Computed values

ωB97M-V//ωB97X-D3(BJ) run on gaseous VBr3⁻, anion of: vanadium tribromide finished: multiplicity of the electronic ground state = 4
HSE06 (partly with r²SCAN force constants) + T-matrix and Boltzmann transport run on 4H-SiC (space group P6₃mc, hexagonal), Mn at the Si position (MnSi), orientation-averaged, quasicubic silicon position in the 4H lattice, net charge -2, 5 unpaired e⁻, defect conc. 1 x 10^20 cm^-3, free-carrier scattering not included (remark: the same calculation in r2SCAN missed its lab check on dopants that give free carriers; the defect's scattering is probably a little low; leaves out scattering by the defect's spin or reorientation) finished: κ_L (300 K, boundary MFP 20 nm) = 25.5 W/(m·K), κ_L (300 K, boundary MFP 100 nm) = 54.3 W/(m·K), κ_L (300 K, boundary MFP 1000 nm) = 100 W/(m·K)